1. am-InGaZnO4, O atom (neighbours Ga at 1.93 Å (which has 5 O), Zn at 1.93 Å (5 O), Zn at 1.96 Å (3 O), In at 2.54 Å (6 O); 2.88 Å from the defect) at interstitial H (charge -1; as H on metal; nearest metals Zn at 1.6 Å, Zn at 1.7 Å, In at 3.2 Å, In at 3.2 Å and Ga at 3.3 Å): DFT (r2SCAN) (remark: such values missed their lab check; a learned potential made the glass; usually not the lowest form at this charge; the sign means little, as η is near 1) ¹⁷O quadrupolar coupling constant C_Q 1.32 MHz, electric field gradient asymmetry parameter 0.90